DFT results

We ran PBE on Br1 Cl1 F2 Pb2 (#99) (under uniaxial strain of -3% in the [100] direction) (remark: without LO-TO splitting) and found that its ω_max(Γ) is 274 cm-1.

We ran r2SCAN on ordered Sn0.5Ge0.5O2 (#65) (remark: without LO-TO splitting) and found that its ω_max(Γ) is 808 cm-1.